First-principles data

r2SCAN+rVV10 gives the (061) surface of CsNaBa2Hg2Se2S2F2 (C2/m) (remark: perhaps lowered by a distortion) an E_surf of 0.4 J/m^2. r2SCAN predicts that the Pd6Ac2Si(112) surface (P4mm) has an E_surf of 1.1 J/m^2. r2SCAN gives the TaAgO3(11-1) surface (C2/c) (remark: perhaps lowered by a distortion) an E_surf of 0.7 J/m^2. r2SCAN gives the PtTe(11-24) surface (P6_3/mmc) an E_surf of 0.3 J/m^2. r2SCAN predicts that the Ga2Ir2La(103) surface (P4/nmm) has an E_surf of 1.4 J/m^2. r2SCAN+rVV10 predicts that the Se5S(100) surface (P1) has an E_surf of 0.2 J/m^2. r2SCAN+rVV10 predicts that the ZnHg2Se3(101) surface (Cc) has an E_surf of 0.4 J/m^2. r2SCAN predicts that the Si3O6S(102) surface (P2_1) has an E_surf of 1.7 J/m^2. r2SCAN gives the Tc2MoB(023) surface (Cmcm) an E_surf of 3.3 J/m^2. r2SCAN predicts that the ReTa2IrBi12O28(110) surface (P1) (remark: perhaps lowered by a distortion) has an E_surf of 0.6 J/m^2. r2SCAN gives the TiGa2O5(10-2) surface (P2_1/c) an E_surf of 0.9 J/m^2. PBEsol predicts that the BeIr4B2P(101) surface (I4/mcm) (remark: perhaps lowered by a distortion) has an E_surf of 1.4 J/m^2.